Simulation summary

Compound, Space group, Functional, Result
PdCa2P3, P21/c, r²SCAN, ⟨V_Bader⟩(Ca) 13.6 Å³; ⟨V_Bader⟩(Pd) 23.0 Å³; ⟨V_Bader⟩(P) 23.6 Å³
CuS2F, C2221, r2SCAN+rVV10, ⟨V_Bader⟩(Cu) 10.4 Å³; ⟨V_Bader⟩(S) 19.7 Å³; ⟨V_Bader⟩(F) 13.0 Å³
Ru2CaP2, I4/mmm, r²SCAN, ⟨V_Bader⟩(Ca) 12.8 Å³; ⟨V_Bader⟩(Ru) 17.0 Å³; ⟨V_Bader⟩(P) 17.1 Å³
ZnAg4Sr5, P4/mmm, r²SCAN, ⟨V_Bader⟩(Sr) 21.6 Å³; ⟨V_Bader⟩(Ag) 37.7 Å³; ⟨V_Bader⟩(Zn) 36.5 Å³
RuIrGaAl, F-43m, r²SCAN, ⟨V_Bader⟩(Ru) 17.8 Å³; ⟨V_Bader⟩(Ir) 21.3 Å³; ⟨V_Bader⟩(Ga) 10.1 Å³; ⟨V_Bader⟩(Al) 4.5 Å³
MoMnGe, I4/mmm, r²SCAN, ⟨V_Bader⟩(Mo) 16.1 Å³; ⟨V_Bader⟩(Mn) 11.2 Å³; ⟨V_Bader⟩(Ge) 16.6 Å³
NaSb5O8, P-1, r²SCAN, ⟨V_Bader⟩(Na) 9.2 Å³; ⟨V_Bader⟩(Sb) 22.3 Å³; ⟨V_Bader⟩(O) 15.2 Å³
Sr5Co2N4, P4/ncc, r²SCAN, ⟨V_Bader⟩(Sr) 20.7 Å³; ⟨V_Bader⟩(Co) 23.9 Å³; ⟨V_Bader⟩(N) 20.0 Å³